Relaxed structures from a DFT study of Hf on Al's site next to Zn on Al's site in AlN (P63mc)

They can include metastable forms and reference structures, such as a clean host or a free molecule. Learned potentials proposed many of the starting structures, and made any amorphous part.

A periodic cell (Al148HfN150Zn, charge +1, net moment 1 μB), relaxed in DD-r2SCAN (23.6% exact exchange):
300
Lattice="15.468 0 0 -7.734 13.3956 0 0 0 14.8518" pbc="T T T"
Al -0.001 1.785 0
Al 3.091 1.785 -0.001
Al 9.279 1.791 -0.001
Al 1.545 4.457 0
Al 7.733 4.465 -0.001
Al 6.19 7.142 -0.001
Al 1.544 9.823 0.029
Al -6.189 12.504 0
Al -3.102 12.506 0
Al 6.191 12.506 0.001
N -0.001 1.785 1.891
N 3.09 1.785 1.889
N 6.181 1.79 1.887
N 9.279 1.788 1.89
N 12.377 1.789 1.886
N -1.549 4.458 1.885
N 1.545 4.46 1.891
N 4.639 4.459 1.887
N 7.732 4.465 1.889
N 10.826 4.465 1.889
N -3.098 7.143 1.887
N -0.007 7.126 1.884
N 3.096 7.125 1.88
N 6.187 7.143 1.89
N 9.279 7.144 1.889
N -4.649 9.827 1.885
N -1.567 9.828 1.884
N 4.656 9.829 1.881
N 7.737 9.826 1.886
N -6.189 12.504 1.891
N -3.1 12.505 1.891
N -0.016 12.516 1.88
N 3.106 12.515 1.881
N 6.189 12.504 1.894
N 1.542 9.822 1.977
Al -0.055 8.9 2.437
Al 3.142 8.901 2.424
Al 1.544 11.668 2.424
Al 1.545 0.893 2.474
Al 4.636 0.896 2.473
Al 7.726 0.91 2.47
Al 10.832 0.909 2.47
Al 13.922 0.896 2.474
Al -0.003 3.569 2.474
Al 3.093 3.568 2.473
Al 6.186 3.573 2.473
Al 9.279 3.576 2.474
Al 12.371 3.572 2.472
Al -1.562 6.236 2.469
Al 1.546 6.241 2.468
Al 4.65 6.237 2.47
Al 7.736 6.249 2.474
Al 10.822 6.249 2.474
Al -3.116 8.927 2.469
Al 6.202 8.928 2.47
Al 9.278 8.929 2.472
Al -4.646 11.61 2.474
Al -1.557 11.616 2.468
Al 4.646 11.614 2.471
Al 7.736 11.61 2.474
N -0.137 8.852 4.344
N 3.223 8.856 4.322
N 1.546 11.76 4.322
N 1.545 0.893 4.365
N 4.638 0.897 4.364
N 7.722 0.926 4.362
N 10.836 0.926 4.361
N 13.919 0.894 4.367
N -0.003 3.571 4.367
N 3.095 3.57 4.364
N 6.188 3.574 4.363
N 9.279 3.578 4.364
N 12.368 3.571 4.362
N -1.577 6.22 4.356
N 4.662 6.226 4.362
N 7.737 6.248 4.364
N 10.819 6.247 4.364
N 1.551 6.252 4.362
N -3.137 8.921 4.356
N 6.219 8.923 4.361
N 9.276 8.927 4.362
N -4.643 11.609 4.367
N -1.545 11.614 4.362
N 4.634 11.607 4.37
N 7.733 11.609 4.367
Al 7.734 4.466 4.95
Al 10.824 4.465 4.95
Al -3.109 7.136 4.95
Al 9.278 7.143 4.95
Hf 1.551 9.827 4.892
Al 0.001 1.784 4.952
Al 3.09 1.785 4.95
Al 6.176 1.801 4.953
Al 9.279 1.802 4.95
Al 12.382 1.799 4.953
Al -1.559 4.446 4.955
Al 4.646 4.449 4.953
Al 1.548 4.452 4.953
Al -0.039 7.063 4.958
Al 3.129 7.082 4.957
Al 6.199 7.137 4.95
Al -4.664 9.824 4.955
Al -1.637 9.832 4.958
Al 4.713 9.822 4.96
Al 7.748 9.825 4.953
Al -6.189 12.506 4.952
Al -3.105 12.511 4.953
Al 6.194 12.507 4.952
Al -0.037 12.566 4.957
Al 3.128 12.567 4.96
N -0.001 1.783 6.842
N 3.091 1.786 6.84
N 6.184 1.79 6.844
N 9.279 1.788 6.843
N 12.375 1.786 6.843
N -1.558 4.445 6.844
N 1.556 4.448 6.842
N 4.641 4.462 6.844
N 7.732 4.465 6.841
N 10.824 4.464 6.842
N -0.001 7.024 6.83
N -3.098 7.143 6.843
N 3.098 7.142 6.844
N 6.188 7.143 6.843
N 9.277 7.144 6.842
N -4.665 9.825 6.844
N 4.66 9.822 6.845
N 7.733 9.825 6.843
N -1.653 9.884 6.83
N -6.191 12.505 6.842
N -3.104 12.521 6.842
N 0 12.509 6.844
N 3.102 12.522 6.845
N 6.186 12.503 6.842
N 1.639 9.878 6.909
Zn -0.046 8.905 7.319
Al 1.546 0.893 7.426
Al 4.634 0.902 7.428
Al 7.73 0.906 7.433
Al 10.831 0.91 7.434
Al 13.921 0.894 7.427
Al -0.001 3.568 7.425
Al 3.097 3.564 7.428
Al 6.189 3.574 7.43
Al 9.278 3.576 7.427
Al 12.367 3.567 7.43
Al -1.563 6.227 7.43
Al 1.554 6.228 7.431
Al 4.649 6.243 7.433
Al 7.735 6.248 7.427
Al 10.822 6.249 7.426
Al -3.123 8.93 7.43
Al 6.202 8.926 7.434
Al 9.272 8.928 7.43
Al -4.645 11.612 7.425
Al -1.564 11.629 7.431
Al 4.645 11.613 7.433
Al 7.734 11.611 7.427
Al 3.142 8.914 7.466
Al 1.556 11.661 7.466
N 1.546 0.894 9.317
N 4.639 0.898 9.319
N 7.733 0.895 9.322
N 10.827 0.898 9.323
N 13.919 0.893 9.318
N -0.001 3.572 9.318
N 3.097 3.569 9.319
N 6.187 3.573 9.319
N 9.278 3.573 9.317
N 12.368 3.57 9.32
N -1.555 6.242 9.322
N 1.555 6.244 9.325
N 4.641 6.251 9.322
N 7.733 6.25 9.317
N 10.824 6.25 9.317
N -3.107 8.929 9.322
N 3.111 8.925 9.342
N 6.19 8.929 9.323
N 9.275 8.928 9.32
N -4.642 11.611 9.317
N -1.55 11.622 9.324
N 1.55 11.629 9.342
N 4.638 11.609 9.325
N 7.732 11.609 9.318
N -0.002 8.93 9.52
Al 0 1.784 9.901
Al 3.091 1.786 9.904
Al 6.184 1.79 9.904
Al 9.279 1.791 9.906
Al 12.376 1.788 9.906
Al -1.553 4.452 9.903
Al 1.551 4.451 9.903
Al 4.641 4.462 9.904
Al 7.733 4.466 9.903
Al 10.824 4.465 9.903
Al -3.101 7.141 9.905
Al -0.002 7.072 9.919
Al 3.099 7.136 9.92
Al 6.19 7.142 9.906
Al 9.278 7.142 9.903
Al -4.656 9.826 9.903
Al 4.658 9.826 9.92
Al 7.735 9.825 9.906
Al -1.611 9.859 9.919
Al 1.607 9.859 9.923
Al -6.19 12.505 9.901
Al -3.104 12.515 9.903
Al -0.005 12.513 9.92
Al 3.104 12.518 9.92
Al 6.19 12.505 9.904
N -0.001 1.786 11.791
N 3.091 1.786 11.793
N 6.185 1.787 11.793
N 9.28 1.788 11.794
N 12.374 1.786 11.794
N -1.548 4.464 11.792
N 1.546 4.463 11.793
N 4.639 4.464 11.793
N 7.733 4.465 11.793
N 10.826 4.465 11.792
N -3.097 7.143 11.793
N -0.001 7.144 11.803
N 3.094 7.145 11.808
N 6.187 7.144 11.794
N 9.279 7.144 11.792
N -4.643 9.825 11.792
N -1.549 9.824 11.803
N 1.549 9.825 11.808
N 4.64 9.824 11.808
N 7.733 9.825 11.794
N -6.189 12.503 11.791
N -3.097 12.504 11.793
N 0 12.504 11.808
N 3.093 12.504 11.808
N 6.187 12.503 11.793
Al 1.545 0.893 12.377
Al 4.637 0.896 12.378
Al 7.732 0.901 12.379
Al 10.827 0.9 12.38
Al 13.922 0.894 12.377
Al -0.001 3.569 12.377
Al 3.093 3.57 12.378
Al 6.187 3.573 12.377
Al 9.279 3.574 12.378
Al 12.371 3.572 12.376
Al -1.558 6.245 12.38
Al 1.551 6.242 12.383
Al 4.646 6.247 12.379
Al 10.822 6.249 12.377
Al 7.734 6.25 12.378
Al -3.106 8.925 12.38
Al 0 8.931 12.392
Al 3.099 8.928 12.396
Al 6.192 8.928 12.38
Al 9.278 8.929 12.376
Al -4.645 11.611 12.377
Al -1.553 11.619 12.383
Al 1.546 11.617 12.396
Al 4.646 11.613 12.382
Al 7.734 11.611 12.377
N 1.545 0.893 14.267
N 4.638 0.894 14.267
N 7.732 0.898 14.267
N 10.826 0.898 14.268
N 13.921 0.893 14.268
N -0.002 3.571 14.266
N 3.092 3.571 14.267
N 6.187 3.573 14.265
N 9.279 3.573 14.267
N 12.372 3.573 14.265
N -1.551 6.249 14.266
N 1.544 6.247 14.268
N 4.643 6.249 14.267
N 7.733 6.251 14.267
N 10.825 6.251 14.266
N -3.099 8.929 14.266
N 0.001 8.932 14.289
N 3.088 8.933 14.294
N 6.19 8.928 14.268
N 9.279 8.929 14.265
N -4.643 11.61 14.266
N -1.553 11.611 14.268
N 1.545 11.605 14.294
N 4.644 11.612 14.269
N 7.733 11.61 14.268
Al 6.183 1.79 14.849
Al 12.376 1.789 14.849
Al -1.549 4.46 14.848
Al 4.64 4.461 14.849
Al -3.1 7.142 14.849
Al -0.005 7.131 14.847
Al 3.095 7.13 14.844
Al -4.647 9.825 14.848
Al -1.561 9.827 14.847
Al 4.653 9.829 14.845
Al 7.736 9.825 14.849
Al -0.012 12.513 14.844
Al 3.104 12.512 14.845
Al 10.825 4.465 14.85
Al 9.279 7.144 14.85

A periodic cell (Al148HfN150Zn), relaxed in DD-r2SCAN (23.6% exact exchange):
300
Lattice="15.468 0 0 -7.734 13.3956 0 0 0 14.8518" pbc="T T T"
Al -0.001 1.786 0
Al 3.091 1.786 -0.001
Al 9.279 1.79 -0.001
Al 7.732 4.465 -0.001
Al 1.541 9.821 0.013
Al -6.189 12.504 0
Al 6.19 12.505 0.002
N -0.001 1.784 1.891
N 3.09 1.785 1.89
N 6.18 1.789 1.887
N 9.279 1.788 1.891
N 12.377 1.788 1.887
N -1.55 4.454 1.882
N 1.545 4.457 1.889
N 4.639 4.459 1.887
N 7.732 4.465 1.89
N 10.825 4.464 1.888
N -3.101 7.141 1.881
N -0.008 7.122 1.868
N 3.098 7.125 1.876
N 6.187 7.143 1.891
N 9.278 7.144 1.888
N -4.652 9.828 1.882
N -1.571 9.829 1.868
N 4.656 9.83 1.881
N 7.736 9.826 1.887
N -6.19 12.504 1.891
N -3.102 12.506 1.889
N -0.015 12.517 1.876
N 3.106 12.514 1.881
N 6.188 12.504 1.894
N 1.541 9.821 1.96
Al -0.058 8.898 2.422
Al 3.135 8.903 2.422
Al 1.543 11.661 2.422
Al 1.545 0.893 2.476
Al 4.636 0.895 2.474
Al 7.726 0.906 2.471
Al 10.831 0.906 2.472
Al 13.921 0.896 2.476
Al -0.004 3.57 2.475
Al 3.092 3.569 2.474
Al 6.185 3.572 2.474
Al 9.279 3.575 2.475
Al 12.372 3.572 2.473
Al -1.561 6.237 2.462
Al 1.544 6.243 2.462
Al 4.647 6.239 2.471
Al 7.735 6.25 2.475
Al 10.823 6.25 2.474
Al -3.114 8.927 2.462
Al 6.2 8.928 2.472
Al 9.278 8.93 2.473
Al -4.645 11.609 2.475
Al -1.557 11.613 2.462
Al 4.644 11.613 2.473
Al 7.735 11.61 2.476
N -1.582 6.217 4.344
N -0.149 8.846 4.31
N -3.141 8.919 4.344
N 3.217 8.857 4.317
N 1.544 11.755 4.317
N 1.545 0.893 4.366
N 4.638 0.896 4.365
N 7.722 0.925 4.363
N 10.835 0.923 4.362
N 13.92 0.894 4.368
N -0.003 3.571 4.367
N 3.094 3.57 4.365
N 6.188 3.573 4.364
N 9.278 3.577 4.365
N 12.367 3.57 4.362
N 4.661 6.226 4.363
N 7.736 6.248 4.365
N 10.817 6.246 4.363
N 1.551 6.252 4.351
N 6.216 8.924 4.363
N 9.275 8.927 4.362
N -4.643 11.609 4.367
N -1.545 11.614 4.351
N 4.634 11.607 4.371
N 7.733 11.609 4.368
Al -3.106 7.138 4.948
Hf 1.531 9.815 4.898
Al 0.001 1.786 4.954
Al 3.09 1.785 4.953
Al 6.176 1.798 4.955
Al 9.279 1.799 4.953
Al 12.38 1.799 4.956
Al -1.559 4.452 4.956
Al 1.546 4.46 4.954
Al 4.645 4.451 4.955
Al 7.733 4.466 4.951
Al 10.825 4.466 4.952
Al -0.045 7.072 4.957
Al 3.123 7.085 4.956
Al 6.197 7.137 4.953
Al 9.279 7.143 4.952
Al -4.659 9.821 4.956
Al -1.633 9.823 4.957
Al 4.703 9.82 4.963
Al 7.747 9.824 4.956
Al -6.187 12.505 4.954
Al -3.1 12.506 4.954
Al 6.192 12.507 4.955
Al -0.038 12.559 4.956
Al 3.121 12.56 4.963
N 0 1.785 6.843
N 3.093 1.787 6.842
N 6.185 1.79 6.845
N 9.279 1.789 6.844
N 12.375 1.788 6.845
N -1.559 4.447 6.844
N 1.558 4.451 6.842
N 4.642 4.463 6.845
N 7.732 4.465 6.843
N 10.824 4.464 6.843
N -0.002 7.027 6.799
N -3.097 7.143 6.839
N 3.098 7.144 6.842
N 6.188 7.143 6.845
N 9.278 7.143 6.843
N -4.663 9.823 6.844
N 4.665 9.822 6.847
N 7.736 9.824 6.845
N -1.65 9.882 6.799
N -6.189 12.505 6.843
N -3.102 12.521 6.842
N 0.001 12.508 6.842
N 3.104 12.526 6.847
N 6.188 12.504 6.844
N 1.66 9.89 6.883
Al 1.547 0.894 7.427
Al 4.636 0.898 7.43
Al 7.73 0.899 7.434
Al 10.831 0.909 7.437
Al 13.922 0.896 7.429
Al -0.001 3.574 7.425
Al 3.095 3.568 7.43
Al 6.188 3.573 7.431
Al 9.279 3.576 7.429
Al 12.37 3.572 7.432
Al -1.545 6.243 7.427
Al 1.537 6.244 7.429
Al 4.643 6.247 7.434
Al 7.735 6.249 7.429
Al 10.829 6.253 7.426
Al -3.101 8.937 7.427
Al 6.201 8.927 7.437
Al 9.277 8.928 7.432
Al -4.64 11.609 7.425
Al -1.559 11.606 7.429
Al 4.643 11.612 7.435
Al 7.736 11.61 7.429
Zn -0.042 8.907 7.476
Al 3.131 8.921 7.468
Al 1.557 11.648 7.468
N 1.546 0.894 9.318
N 4.639 0.896 9.32
N 7.733 0.894 9.324
N 10.828 0.897 9.326
N 13.92 0.894 9.319
N 0 3.572 9.317
N 3.095 3.571 9.32
N 6.187 3.573 9.32
N 9.279 3.573 9.319
N 12.371 3.572 9.322
N -1.547 6.249 9.323
N 1.549 6.25 9.326
N 4.64 6.251 9.324
N 7.733 6.251 9.319
N 10.827 6.252 9.318
N -3.096 8.933 9.323
N 3.105 8.928 9.345
N 6.19 8.93 9.326
N 9.278 8.93 9.322
N -4.642 11.611 9.317
N -1.547 11.613 9.326
N 1.55 11.622 9.345
N 4.639 11.61 9.326
N 7.733 11.61 9.319
N 0.002 8.932 9.473
Al 0 1.788 9.901
Al 3.092 1.786 9.903
Al 6.185 1.787 9.904
Al 9.279 1.789 9.906
Al 12.376 1.789 9.906
Al -1.547 4.467 9.9
Al 1.546 4.465 9.901
Al 4.639 4.464 9.904
Al 7.733 4.466 9.903
Al 10.827 4.467 9.902
Al -3.09 7.147 9.9
Al -0.001 7.147 9.922
Al 3.09 7.141 9.916
Al 6.188 7.143 9.906
Al 9.281 7.144 9.902
Al -4.64 9.824 9.9
Al -1.546 9.823 9.922
Al 1.545 9.824 9.925
Al 4.646 9.824 9.919
Al 7.737 9.825 9.906
Al -6.187 12.504 9.901
Al -3.095 12.503 9.901
Al -0.005 12.502 9.916
Al 3.097 12.508 9.919
Al 6.189 12.505 9.904
N -0.001 1.785 11.792
N 3.091 1.786 11.793
N 6.185 1.787 11.794
N 9.28 1.788 11.795
N 12.375 1.786 11.795
N -1.549 4.461 11.792
N 1.547 4.46 11.793
N 4.639 4.464 11.794
N 7.733 4.465 11.793
N 10.825 4.465 11.792
N -3.097 7.143 11.793
N -0.001 7.129 11.822
N 3.094 7.145 11.808
N 6.188 7.144 11.795
N 9.278 7.144 11.792
N -4.646 9.825 11.792
N -1.562 9.832 11.822
N 1.562 9.833 11.826
N 4.644 9.824 11.809
N 7.733 9.825 11.795
N -6.189 12.504 11.792
N -3.098 12.507 11.793
N 0 12.504 11.808
N 3.095 12.507 11.809
N 6.188 12.504 11.794
Al 1.545 0.893 12.376
Al 4.637 0.894 12.376
Al 7.732 0.898 12.377
Al 10.827 0.899 12.379
Al 13.922 0.894 12.377
Al -0.001 3.571 12.374
Al 3.092 3.57 12.376
Al 6.186 3.573 12.376
Al 9.28 3.574 12.377
Al 12.373 3.573 12.374
Al -1.552 6.246 12.377
Al 1.546 6.243 12.381
Al 4.642 6.249 12.377
Al 7.734 6.251 12.377
Al 10.826 6.251 12.374
Al -3.102 8.93 12.377
Al 0 8.931 12.361
Al 3.095 8.932 12.393
Al 6.192 8.929 12.378
Al 9.279 8.93 12.374
Al -4.643 11.611 12.374
Al -1.555 11.614 12.381
Al 1.548 11.612 12.393
Al 4.644 11.613 12.381
Al 7.735 11.611 12.377
N 1.545 0.893 14.268
N 4.637 0.895 14.267
N 7.732 0.9 14.266
N 10.826 0.899 14.268
N 13.921 0.893 14.268
N -0.002 3.569 14.265
N 3.093 3.57 14.267
N 6.187 3.573 14.266
N 9.278 3.573 14.267
N 12.37 3.571 14.264
N -1.557 6.245 14.266
N 1.549 6.243 14.269
N 4.645 6.247 14.266
N 10.822 6.249 14.264
N 7.733 6.25 14.267
N -3.105 8.927 14.266
N 0 8.931 14.278
N 3.093 8.931 14.295
N 6.19 8.928 14.268
N 9.277 8.929 14.264
N -4.645 11.611 14.265
N -1.554 11.617 14.269
N 1.546 11.61 14.295
N 4.644 11.613 14.269
N 7.733 11.61 14.268
Al 6.183 1.789 14.849
Al 12.375 1.789 14.849
Al -1.55 4.46 14.846
Al 4.639 4.461 14.849
Al 10.826 4.465 14.849
Al -3.1 7.141 14.845
Al -0.005 7.133 14.83
Al 3.095 7.13 14.841
Al 9.279 7.144 14.849
Al -4.647 9.825 14.846
Al -1.56 9.826 14.83
Al 4.651 9.828 14.844
Al 7.736 9.824 14.849
Al -0.012 12.512 14.841
Al 3.102 12.511 14.844
Al 1.545 4.458 14.85
Al 6.189 7.142 14.85
Al -3.102 12.506 14.85

A periodic cell (Al148HfN150Zn, charge -1, net moment 1 μB), relaxed in DD-r2SCAN (23.6% exact exchange):
300
Lattice="15.468 0 0 -7.734 13.3956 0 0 0 14.8518" pbc="T T T"
Al -0.003 1.785 0.003
Al 3.092 1.786 0.003
Al -1.545 4.471 0.004
Al 1.545 4.466 0.003
Al 4.638 4.465 0
Al 7.729 4.471 0
Al -0.011 7.142 0.015
Al 6.189 7.139 0
Al -6.182 12.503 0.003
Al -3.102 12.496 0.015
Zn 3.132 12.526 0.009
N 1.594 9.604 1.771
N -1.592 9.798 1.847
N -0.167 12.655 1.771
N 0.004 1.79 1.895
N 3.092 1.786 1.894
N 6.159 1.828 1.886
N 9.281 1.8 1.896
N 12.395 1.819 1.895
N -1.541 4.474 1.895
N 1.545 4.466 1.894
N 4.637 4.464 1.891
N 7.73 4.471 1.894
N 10.827 4.47 1.893
N -3.103 7.137 1.891
N -0.015 7.148 1.906
N 3.115 7.1 1.886
N 6.19 7.139 1.894
N 9.278 7.144 1.891
N -4.653 9.821 1.891
N 4.652 9.818 1.896
N 7.737 9.822 1.893
N -6.177 12.504 1.895
N -3.098 12.489 1.906
N 6.225 12.505 1.895
N 3.209 12.57 2.049
Hf 1.44 11.549 2.337
Al 1.547 0.893 2.476
Al 4.641 0.884 2.473
Al 10.856 0.937 2.501
Al 13.921 0.894 2.474
Al 7.702 0.963 2.465
Al -0.001 3.574 2.476
Al 3.091 3.572 2.474
Al 6.178 3.59 2.479
Al 9.281 3.581 2.475
Al 12.382 3.588 2.476
Al 4.65 6.236 2.479
Al -1.549 6.257 2.48
Al 1.538 6.258 2.473
Al 7.736 6.253 2.477
Al 10.824 6.251 2.475
Al -3.108 8.923 2.466
Al 3.137 8.869 2.465
Al 6.194 8.928 2.475
Al 9.278 8.929 2.475
Al -0.021 8.972 2.504
Al -4.637 11.606 2.48
Al -1.522 11.571 2.504
Al 4.692 11.614 2.501
Al 7.751 11.61 2.476
N 1.547 0.894 4.369
N 4.637 0.896 4.369
N 7.73 0.892 4.361
N 10.835 0.927 4.397
N 13.923 0.895 4.372
N 0 3.574 4.369
N 3.094 3.573 4.367
N 6.186 3.576 4.371
N 9.277 3.578 4.369
N 12.377 3.582 4.37
N -1.552 6.248 4.373
N 1.547 6.248 4.369
N 4.642 6.25 4.371
N 7.734 6.252 4.368
N 10.825 6.253 4.368
N -3.096 8.93 4.364
N -0.009 8.908 4.405
N 3.09 8.929 4.361
N 6.189 8.926 4.369
N 9.28 8.929 4.368
N -4.646 11.608 4.373
N -1.572 11.615 4.405
N 4.673 11.6 4.397
N 7.743 11.608 4.37
N 1.565 11.621 4.461
Al 3.092 1.788 4.949
Al 1.547 4.465 4.949
Al 3.124 12.521 4.944
Al 0.001 1.788 4.95
Al 6.184 1.786 4.952
Al 9.278 1.79 4.957
Al 12.383 1.799 4.961
Al -1.547 4.467 4.953
Al 4.638 4.465 4.954
Al 7.733 4.468 4.952
Al 10.827 4.467 4.951
Al -3.095 7.146 4.95
Al -0.004 7.132 4.96
Al 3.091 7.143 4.952
Al 6.188 7.144 4.952
Al 9.28 7.145 4.951
Al -4.641 9.823 4.95
Al -1.548 9.824 4.962
Al 1.534 9.816 4.971
Al 4.641 9.82 4.957
Al 7.734 9.824 4.951
Al -6.186 12.503 4.953
Al -3.107 12.507 4.96
Al -0.014 12.497 4.971
Al 6.202 12.505 4.961
N 0.003 1.789 6.842
N 3.092 1.789 6.841
N 6.185 1.788 6.843
N 9.276 1.789 6.849
N -1.546 4.465 6.844
N 1.547 4.464 6.841
N 4.638 4.465 6.843
N 7.732 4.467 6.842
N 10.827 4.467 6.841
N -3.096 7.144 6.842
N 3.093 7.143 6.843
N 6.188 7.143 6.842
N 9.279 7.145 6.842
N -4.643 9.823 6.842
N 4.64 9.819 6.849
N 7.734 9.824 6.841
N -6.188 12.505 6.844
N 3.108 12.512 6.848
N 12.381 1.793 6.85
N -0.001 7.136 6.853
N -1.551 9.822 6.854
N 1.548 9.816 6.858
N -3.102 12.508 6.853
N -0.006 12.509 6.858
N 6.196 12.506 6.85
Al 1.546 0.894 7.427
Al 4.637 0.897 7.427
Al 7.731 0.896 7.434
Al 10.831 0.895 7.427
Al 13.925 0.896 7.429
Al 0 3.573 7.427
Al 3.092 3.572 7.427
Al 6.187 3.574 7.425
Al 9.28 3.575 7.425
Al 12.375 3.576 7.429
Al -1.55 6.249 7.427
Al 1.547 6.248 7.427
Al 4.641 6.251 7.425
Al 7.733 6.252 7.427
Al 10.826 6.251 7.426
Al -3.097 8.929 7.427
Al -0.001 8.926 7.429
Al 3.094 8.928 7.434
Al 6.188 8.93 7.425
Al 9.279 8.93 7.426
Al -4.645 11.61 7.427
Al -1.552 11.612 7.429
Al 1.555 11.615 7.415
Al 4.643 11.613 7.427
Al 7.736 11.61 7.429
N 1.546 0.894 9.317
N 4.636 0.897 9.314
N 7.73 0.895 9.321
N 10.829 0.894 9.317
N 13.924 0.896 9.315
N 0 3.572 9.317
N 3.092 3.572 9.317
N 6.186 3.575 9.313
N 9.28 3.578 9.312
N 12.373 3.576 9.316
N -1.551 6.249 9.315
N 1.547 6.247 9.314
N 4.641 6.25 9.313
N 7.733 6.252 9.316
N 10.825 6.251 9.316
N -3.1 8.928 9.315
N 0 8.929 9.32
N 3.093 8.927 9.321
N 6.191 8.929 9.312
N 9.278 8.929 9.316
N -4.645 11.608 9.315
N -1.549 11.612 9.32
N 1.548 11.611 9.312
N 4.641 11.611 9.317
N 7.736 11.608 9.316
Al -0.001 1.786 9.905
Al 3.091 1.787 9.904
Al 6.182 1.789 9.898
Al 9.283 1.79 9.895
Al 12.376 1.787 9.9
Al -1.548 4.464 9.904
Al 1.545 4.464 9.904
Al 4.639 4.465 9.899
Al 7.734 4.466 9.9
Al 10.826 4.465 9.903
Al -3.096 7.142 9.9
Al -0.001 7.14 9.894
Al 3.093 7.14 9.898
Al 6.187 7.145 9.9
Al 9.279 7.144 9.902
Al -4.645 9.824 9.9
Al -1.551 9.822 9.892
Al 1.547 9.829 9.904
Al 4.644 9.825 9.895
Al 7.732 9.824 9.903
Al -6.189 12.503 9.904
Al -3.099 12.506 9.894
Al 0.004 12.501 9.904
Al 3.092 12.502 9.914
Al 6.188 12.505 9.9
N 0.001 1.788 11.794
N 3.091 1.787 11.794
N 6.176 1.792 11.782
N 9.279 1.797 11.771
N 12.382 1.79 11.78
N -1.546 4.465 11.791
N 1.545 4.464 11.794
N 4.637 4.464 11.788
N 7.732 4.467 11.788
N 10.827 4.466 11.792
N -3.096 7.14 11.788
N -0.002 7.134 11.778
N 3.092 7.133 11.782
N 6.187 7.143 11.788
N 9.279 7.145 11.791
N -4.646 9.825 11.788
N -1.557 9.819 11.775
N 1.547 9.822 11.797
N 4.648 9.818 11.771
N 7.733 9.824 11.792
N -6.188 12.505 11.791
N -3.104 12.507 11.778
N -0.002 12.505 11.797
N 3.088 12.5 11.806
N 6.194 12.508 11.78
Al 1.544 0.893 12.38
Al 4.638 0.891 12.377
Al 7.735 0.91 12.351
Al 10.828 0.904 12.387
Al 13.918 0.892 12.38
Al -0.002 3.571 12.38
Al 3.092 3.572 12.378
Al 6.185 3.575 12.373
Al 9.279 3.572 12.38
Al 12.375 3.57 12.38
Al -1.548 6.249 12.377
Al 4.641 6.249 12.373
Al 10.826 6.25 12.378
Al 1.543 6.251 12.377
Al 7.732 6.251 12.377
Al -3.102 8.927 12.368
Al -0.011 8.921 12.354
Al 3.108 8.924 12.351
Al 6.186 8.931 12.38
Al 9.278 8.931 12.378
Al -4.643 11.611 12.377
Al -1.562 11.606 12.354
Al 1.544 11.609 12.424
Al 4.649 11.605 12.387
Al 7.731 11.612 12.38
N 7.724 0.933 14.227
N 10.827 1.019 14.231
N -0.032 8.896 14.229
N 3.122 8.903 14.227
N 4.748 11.548 14.231
N -1.593 11.6 14.229
N 1.548 0.895 14.27
N 4.637 0.891 14.27
N 13.924 0.895 14.27
N 0.001 3.573 14.27
N 3.092 3.572 14.269
N 6.181 3.582 14.261
N 9.269 3.595 14.268
N 12.385 3.593 14.267
N 4.645 6.243 14.261
N -1.55 6.25 14.267
N 1.543 6.251 14.27
N 7.733 6.252 14.266
N 10.824 6.252 14.267
N -3.112 8.921 14.25
N 6.2 8.91 14.268
N 9.279 8.928 14.267
N 1.433 11.545 14.317
N -4.644 11.609 14.267
N 7.757 11.609 14.267
Al 6.18 1.799 14.845
Al 9.285 1.798 14.843
Al 10.827 4.465 14.849
Al -3.097 7.143 14.849
Al 3.101 7.133 14.845
Al 1.544 9.745 14.761
Al -4.645 9.822 14.849
Al -1.562 9.816 14.824
Al 4.652 9.822 14.843
Al 7.733 9.825 14.849
Al -0.07 12.541 14.761
Al 12.37 1.799 14.85
Al 9.279 7.144 14.85
Al 6.196 12.494 14.85
